Computed values

ωB97X-D3(BJ) gives the homogeneous gas-phase protolytic reaction between IrHF5 and H2 producing IrH2F4 and HF (remark: a species has a lower, rearranged form) a r_Ir–H (new bond in product 1) of 1.54 Å, a Mayer bond order between the newly bonded Ir and H atoms in the first product of 0.81 and a Hirshfeld charge of Ir in the first product of 0.66 e.